compound, case, theory, remark, result
"freestanding ZrO2 membrane with (100) faces and 6 cation layers, derived from the polar oIII polymorph (Pca2_1)", "polar axis c, with 2 HCl taken up on each face per 26 Å² cell", r²SCAN+rVV10, not checked against measurements, average bond distance in metal layer 1 counting inward from the surface (mean of top and bottom) 2.184 angstrom; average bond distance in metal layer 2 counting inward from the surface (mean of top and bottom) 2.141 angstrom; average bond distance in metal layer 3 counting inward from the surface (mean of top and bottom) 2.144 angstrom
freestanding rutile-type TiO2 (P42/mnm) nanosheet with (101) faces and a thickness of 6 cation layers, "2×1 cell, with 3 H2O taken up on each face per 50 Å² cell", r²SCAN+rVV10, not checked against measurements; sensitive to the arrangement of H, bond length averaged over cation layer 1 counting inward from the surface with the higher vacuum level E_vac 1.918 angstrom; bond length averaged over cation layer 2 counting inward from the surface with the higher vacuum level E_vac 1.946 angstrom; bond length averaged over cation layer 3 counting inward from the surface with the higher vacuum level E_vac 1.952 angstrom; bond length averaged over cation layer 4 counting inward from the surface with the higher vacuum level E_vac 1.952 angstrom; bond length averaged over cation layer 5 counting inward from the surface with the higher vacuum level E_vac 1.946 angstrom; bond length averaged over cation layer 6 counting inward from the surface with the higher vacuum level E_vac 1.919 angstrom
"substrate-free HfO2 film 6 cation layers thick, cut parallel to the (001) plane of the tetragonal P42/nmc crystal", "indexed on a 3.6 × 3.6 × 5.2 Å cell, with 3 H2O taken up on each face per 25 Å² cell", r²SCAN+rVV10, "not checked against measurements; the film left that phase as it relaxed, and what it became depends on the search; some molecules are loosely bound and turn easily; sensitive to the arrangement of H", bond length averaged over cation layer 1 counting inward from the surface with the higher vacuum level E_vac 2.112 angstrom; bond length averaged over cation layer 2 counting inward from the surface with the higher vacuum level E_vac 2.109 angstrom; bond length averaged over cation layer 3 counting inward from the surface with the higher vacuum level E_vac 2.109 angstrom; bond length averaged over cation layer 4 counting inward from the surface with the higher vacuum level E_vac 2.109 angstrom; bond length averaged over cation layer 5 counting inward from the surface with the higher vacuum level E_vac 2.109 angstrom; bond length averaged over cation layer 6 counting inward from the surface with the higher vacuum level E_vac 2.111 angstrom
"freestanding Hf0.5Zr0.5O2 membrane with (001) faces and 6 cation layers, derived from the polar oIII polymorph (Pca2_1)", "polar axis c, Hf and Zr in alternate planes, with 1 × (O replaced by N on the positive face and O replaced by F on the negative face) per 26 Å² cell", r²SCAN+rVV10, not checked against measurements, mean nearest-neighbor cation–anion distance in cation layer 1 from the polarization's positive face 2.068 angstrom; mean nearest-neighbor cation–anion distance in cation layer 2 from the polarization's positive face 2.135 angstrom; mean nearest-neighbor cation–anion distance in cation layer 3 from the polarization's positive face 2.141 angstrom; mean nearest-neighbor cation–anion distance in cation layer 4 from the polarization's positive face 2.141 angstrom; mean nearest-neighbor cation–anion distance in cation layer 5 from the polarization's positive face 2.141 angstrom; mean nearest-neighbor cation–anion distance in cation layer 6 from the polarization's positive face 2.095 angstrom
"freestanding (0001)-oriented α-Al2O3 (corundum structure, R-3c) film 8 cation layers thick", "indexed on a 4.8 × 4.8 × 13.0 Å cell, at +2% biaxial strain, bare", r²SCAN+rVV10, not checked against measurements, average bond distance in metal layer 1 counting inward from the surface (mean of top and bottom) 1.814 angstrom; average bond distance in metal layer 2 counting inward from the surface (mean of top and bottom) 1.921 angstrom; average bond distance in metal layer 3 counting inward from the surface (mean of top and bottom) 1.925 angstrom; average bond distance in metal layer 4 counting inward from the surface (mean of top and bottom) 1.920 angstrom
a free-standing (110) film of 7 cation layers cut from zinc blende (F-43m) ZnO, "indexed on a 4.5 × 4.5 × 4.5 Å cell, bare", r²SCAN+rVV10, not checked against measurements, average bond distance in metal layer 1 counting inward from the surface (mean of top and bottom) 1.877 angstrom; average bond distance in metal layer 2 counting inward from the surface (mean of top and bottom) 1.968 angstrom; average bond distance in metal layer 3 counting inward from the surface (mean of top and bottom) 1.971 angstrom; average bond distance in metal layer 4 counting inward from the surface (mean of top and bottom) 1.969 angstrom